{"formula": "In8Al2P6Sb3As", "sg": "Pm, no. 6", "xc": "r2SCAN meta-GGA", "remark": "doubtful: it includes the strain energy of another functional's geometry", "E_mix (ref. In4AlP3As2 and In4AlP3Sb2, both R3m) [meV per atom]": 0.192}